Computed values

ZrO2 in the tetragonal P42/nmc phase with 12.5% yttrium and 6.25% molybdenum substitution on the cation sublattice, zero pressure, one Zr26Y4Mo2O64 SQS by r²SCAN (remark: the same calculation in r2SCAN+rVV10 missed its lab check; the tetragonal cell is distorted, and is tetragonal only on average) => average clamped static dielectric constant 37.1, minimum principal static dielectric constant (clamped, constant strain) 23.4, intermediate principal static κ at fixed strain 40.0, maximum principal value of the clamped static dielectric tensor (constant strain) 47.8
P42/nmc-phase Hf0.5Zr0.5O2 whose cation sites are 3.12% Ba and whose O sites are 1.56% vacant, the vacancies compensating the dopant, epitaxially strained to the (001) plane of the polar phase at -1% biaxial strain, in its own lowest-energy orientation, single Zr16Hf15BaO63 SQS by GGA-PBEsol (remark: the same calculation in r2SCAN+rVV10 missed its lab check; the tetragonal cell is distorted, and is tetragonal only on average) => average clamped static dielectric constant 34.0, static ε^S33 in the film frame, with the fourfold axis in the film plane 34.5, minimum principal static dielectric constant (clamped, constant strain) 31.6, intermediate principal static κ at fixed strain 33.4, maximum principal value of the clamped static dielectric tensor (constant strain) 37.0